Simulation summary

Formula  Symmetry  Case  Theory  Remark  Substitutional energy [eV]
Mg₃Cd₃SSe₅  P3m1  Cl_Se center (site 2 of 5), 1 out of 20  r2SCAN+D3(BJ)-ATM  doubtful  0.79
silicon carbide  Imm2  Ga_Si center, (110)-oriented, in-plane biaxial strain of -3%, 1 of 16 sites doped  PBEsol  doubtful  2.75